DFT results

ordered Hg0.5Cd0.5Te (Cm) by r2SCAN+SOC (remark: The undoped crystal's own electrons and holes change the coefficient by 10 μV/K or more up to 10¹⁸ per cm³ at 300 K, up to 10¹⁹ at 600 K and up to 10²⁰ at 900 K, and the second set's often at heavier doping and lower temperature too. Those values, of which some even have their sign reversed, hang on the gap, and on giving electrons and holes the same relaxation time. r2SCAN usually makes a gap too narrow. HSE06 gives these bands a gap of 0.45 eV) -> undoped electrical conductivity normalised by relaxation time τ (third principal axis, 300 K) 0.090 ×10¹⁸ per Ω m s, undoped electrical conductivity normalised by relaxation time τ (third principal axis, 600 K) 0.55 ×10¹⁸ per Ω m s, undoped electrical conductivity normalised by relaxation time τ (third principal axis, 900 K) 1.3 ×10¹⁸ per Ω m s